r2SCAN+rVV10 gives KCmTe2 in R-3m a computed band gap of 1.67 eV. r2SCAN+U gives Pb2Cu7(AsO4)6 in P-1 a volume of 12.5 Å³ per atom. r2SCAN+rVV10 gives C4H4Br2O2 in Pbca a quadrupole coupling size (Br) of 570 MHz and a highest NQR line (Br) of 285 MHz. r²SCAN gives Mn2NiZn in P4mm an interband ε2 (0.5 eV) of 22, an interband ε2 (0.75 eV) of 32, an interband ε2 (1 eV) of 21, an interband ε2 (1.25 eV) of 29, an interband ε2 (1.5 eV) of 23 and an interband ε2 (2 eV) of 22. r²SCAN predicts that EuZn2P2 in P-3m1 has a states at the Fermi level per eV per atom of its element (Eu 5d) of 0.14, a states at the Fermi level per eV per atom of its element (Eu 4f) of 0.37, a states at the Fermi level per eV per atom of its element (Zn 3d) of 0.003 and a states at the Fermi level per eV per atom of its element (P 3p) of 0.046. r²SCAN gives HfTi2Ni9 in P4/mmm a volume of 11.8 Å³ per atom. r²SCAN gives Y2RuIn3 in P63/mmc a plasma frequency of 2.14 eV, a rms Fermi velocity of 2.74 ×10⁵ m/s, a resistivity times mean free path of 30.9 ×10⁻¹⁶ Ω m², a lowest plasma frequency of 2.06 eV, a highest plasma frequency of 2.19 eV and a resistivity times mean free path along best axis of 30.3 ×10⁻¹⁶ Ω m². r²SCAN predicts that Ba2Ga7Ge in P-4m2 has a quadrupole coupling size (Ge) of 51.3 MHz and a highest NQR line (Ge) of 8.55 MHz.